Simulation summary

r2SCAN+rVV10 gives K₅As₄ (space group P2₁/c, No. 14) a shear modulus of elasticity of 7 GPa and a Young's modulus E of 17 GPa.
DFT-HSE06 gives BeZn₂S₃ (space group Cmc2₁, No. 36) a computed band gap of 4.22 eV.
DFT-r2SCAN gives Sc₂O₂S (scandium oxysulphide) (space group P6₃/mmc, No. 194) a B0 of 151 GPa.
DFT-PBEsol gives a dilute O solute in Sc4Hf2C5 (space group C2/m) a solution energy of O on the C site of -6.79 eV, a C-site substitutional solution enthalpy of O at solute saturation of -0.24 eV and a ΔV per O-for-C substitution of -4.5 Å^3.
DFT-r2SCAN gives Ba₈O₁₅ (space group I4mm, No. 107) a net magnetic moment μ of 0.00 μ_B/atom.
DFT-r2SCAN gives Ba12Lu22AgScO48 (space group Pm) a theoretical density of 8.50 g/cm³, an energy above the lowest-energy combination of other phases of 61 meV per atom and an E_coh of 6.54 eV/atom.
DFT-r2SCAN predicts that PdMg₂O₄ (space group Cm, No. 8) has a theoretical density of 4.77 g/cm³, an energy above the lowest-energy combination of other phases of 38 meV per atom and an E_coh of 4.61 eV/atom.
DFT-r2SCAN gives Sn₄RhY₄(201̄) (space group C2/m, No. 12) a γ_surf of 0.81 J m⁻².
r2SCAN+rVV10 predicts that Sn₂GaSb (space group I4̄2d, No. 122) has an E_form of -0.02 eV/atom.
r2SCAN+rVV10 predicts that CuAcSb₂ (space group I4/mmm, No. 139) has a theoretical density of 8.36 g/cm³, an energy above the lowest-energy combination of other phases of -6 meV per atom, an E_coh of 4.19 eV/atom and a density of states at the Fermi level of 0.33 per eV per atom.
DFT-r2SCAN predicts that the (110) surface of Mg4Ag3Tl (space group P4/mmm) has a γ_surf of 0.78 J m⁻².
DFT-r2SCAN gives Pd₂La₃ (space group C2/m, No. 12) a theoretical density of 7.29 g/cm³, an energy above the lowest-energy combination of other phases of 19 meV per atom, an E_coh of 4.67 eV/atom and a density of states at the Fermi level of 0.82 per eV per atom.
DFT-r2SCAN predicts that AcRu2Si2 (space group I4/mmm) has an atomic volume of 19.0 Å³/atom.
r2SCAN, against HSE06's band edges predicts that Li_{Mg} in ordered MgSe₀.₅S₀.₅ (space group I4̄2d, No. 122) has an EA − EV of the dopant of 1.42 eV and an ionisation energy of the defect's deepest level with respect to the closer band edge of 1.42 eV.
DFT-r2SCAN gives BiAl₄Sb₃(102) (space group I4̄2m, No. 121) (remark: on (102), with the saddle 0.08 eV below the gas) a dissociative adsorption barrier of gas-phase NH₃ (r2SCAN) of 0.00 eV.
DFT-r2SCAN gives Cu₇SrO₁₂ (space group Im3̄, No. 204) an atomic volume of 9.6 Å³/atom.